Computed values

HSE06 hybrid DFT run on half-Heusler LiCaAs (F-43m, #216) finished: computed energy gap = 2.42 eV
HSE06 hybrid DFT run on CsGa3Te8Cl12 (R32, #155) finished: computed energy gap = 2.21 eV
r2SCAN+U+rVV10 run on Mn2WO7 (P-1, #2) finished: computed energy gap = 0.90 eV
DD-r2SCANH with spin-orbit coupling run on zinc-blende CdSe (F-43m) finished: computed energy gap = 1.75 eV [lab value: band gap = 1.7 eV (zincblende, 300 K)]
r2SCAN meta-GGA run on Sc6Ga2N (Fm-3m, #225) finished: computed energy gap = 0.00 eV
HSE06+D3 run on B6C2F12 (R-3, #148) finished: computed energy gap = 8.40 eV
r2SCAN meta-GGA run on Sr2SbF (Pmmn, #59) finished: computed energy gap = 1.19 eV
r2SCAN+rVV10 run on dicopper selenide (Cu2Se) (P4212, #90) finished: computed energy gap = 0.00 eV [lab value: Cu2Se (fluorite, Fm-3m): band gap = 1.2 eV (300 K, direct, uncertain)]